DFT results

When cubic BaIn2 (Fd-3m) is calculated with PBEsol, the calculated Eg is 0.00 eV.